[HSE06] BeSiP2 (I-42d): computed energy gap = 1.87 eV
[r2SCAN] monoclinic CsMg2(BF4)5 (C2/m, #12): computed energy gap = 8.47 eV